Calculated properties

Formula & Space group & System & Method & Remark & Result \\
\hline
amorphous In-Ga-Zn oxide (In:Ga:Zn = 1:1:2) & - & O atom (bonded to 1 Ga and 2 Zn; to 2 Ga and 1 Zn without the defect; 3.57 Å from the defect) at an O vacancy with one H 2.1 Å away (charge -1; as H on metal; the missing O was bonded to 2 Ga and 1 Zn; the metals nearest to the vacant site are Ga at 1.4 Å, Ga at 1.4 Å, Zn at 2.1 Å, In at 3.1 Å and Zn at 3.1 Å) & DFT (r2SCAN) & such values missed their lab check; a learned potential made the glass; metals trap two of the electrons, and in HSE06 such forms are almost never as stable as charge +1; the sign means little, as η is near 1 & C_Q (e²qQ/h) of ¹⁷O -4.49 MHz; asymmetry η$_Q$ of the quadrupole coupling tensor 0.95 \\
2H-MoTe2 (P63/mmc) with W on 4.17% of the Mo sites (5.4×10²⁰ cm⁻³) & - & bulk layered crystal, periodic array of neutral dopants, at the undoped r2SCAN+rVV10 lattice, no spin-orbit coupling & LAK on r2SCAN+rVV10 geometries & not checked against measurements & relative conduction band velocity at E$_F$ assuming one electron per dopant (doped over undoped, with the dopant-array band-folding correction) 1; spectral weight of the unfolded conduction band at the level corresponding to one electron per dopant 99 %; W contribution to the conduction band at the energy reached by filling it with one electron per dopant 1.7 %; percentage contribution of the replaced atom to the undoped conduction band, at the level it would fill to if each dopant gave one electron 3.1 % \\
free-standing HfO$_2$ slab (parent phase: antipolar orthorhombic Pbca, orientation: (001), cation layers: 6) & - & indexed on a 10.0 × 5.2 × 5.0 Å cell, bare, doped with 2 N for O and 1 O vacancy per 52 Å² cell, dopants in the middle layers & one-shot HSE06 on r2SCAN+rVV10 orbitals and geometries & not checked against measurements; the k-mesh can miss a band edge & E$_{vac}$ − E$_{VBM}$ at the surface with the higher E$_{vac}$ 7.66 eV; ionisation energy on the lower-vacuum-level side 5.35 eV; electron affinity E$_{ea}$ of the termination with the higher vacuum energy 4.22 eV; electron affinity (E$_{vac}$ − E$_C$), lower-E$_{vac}$ surface 1.91 eV; computed electronic band gap (counting any surface states) 3.44 eV \\
Co diffusion in bulk Ru & - & - & RPBE & the same calculation in r2SCAN missed its lab check & energy of substitutional Co above the most favourable Co configuration there 0.00 eV; relative stability of the Co_Ru–V_Ru pair (energy above the most stable Co state there) 2.64 eV \\
ferroelectric lithium tantalate & - & substitutional Mn impurity at the Li site & DFT (r2SCAN) & this charge state isn't settled & nearest-neighbour distance d$_{NN}$ of Mn (neighbour: O), charge +3 1.91 Å; Δr(Mn) from the lattice site, q = +3 0.27 Å; nearest-neighbour distance d$_{NN}$ of Mn (neighbour: O), charge +2 1.93 Å; Δr(Mn) from the lattice site, q = +2 0.17 Å; nearest-neighbour distance d$_{NN}$ of Mn (neighbour: O), charge +1 2.06 Å; Δr(Mn) from the lattice site, q = +1 0.06 Å \\
monoclinic zirconium dioxide & P2$_1$/c & substitutional Ta impurity at the Zr site next to a substitutional N impurity at the O site, ground-state configuration in each charge state & DD-r2SCAN & the pair may not be bound; not checked against measurements & ΔV$_{rel}$ (q = +3, E$_F$ = E$_V$) -1.3 Å^3; relaxation volume in charge state +3 with the Fermi level at the conduction band minimum -0.4 Å^3 \\
cubic yttria & - & substitutional Si impurity at the Y site next to a substitutional Si impurity at the Y site, S = 1/2 center of charge +1 and roughly C1 symmetry, on one Y site coordinated by 6 O at 2.28 Å on average and another by 6 O at 2.28 Å on average & PBEsol on HSE06 geometries & this charge is never the stable one & total spin population on the O atoms 0.37 electrons; total spin population on the Si atoms 0.01 electrons; total spin population on the Y atoms 0.62 electrons \\
3C-SiC & F-43m & Mo on Si's site, 3C polytype, charge +1, spin 1/2, about D2d symmetry, nucleus: Mo with 4 C at 1.98 Å, part of the defect and with the most spin & hybrid DFT (HSE06) & not checked against measurements & molybdenum-95 NQCC -5.47 MHz; asymmetry of the EFG tensor 0.00 \\